We ran PBE+D3(BJ) on In8Te2Se3S3 (Pm, monoclinic) (+0.5% biaxial strain in the (001) plane) and found that its lattice constant a is 7.004 Å, its lattice parameter b is 4.061 Å, its c lattice constant is 16.71 Å, its mass per unit volume is 5.265 g/cm^3, its average nearest-neighbor distance is 2.618 Å and its d_min(S–first shell) is 2.533 Å.

When Cr5Te8 (P-3m1, trigonal) (at 2 GPa) is calculated with DFT (PBE), the lattice constant a is 7.818 Å, the c lattice constant is 5.998 Å, the mass per unit volume is 6.700 g/cm^3 and the average nearest-neighbor distance is 2.713 Å.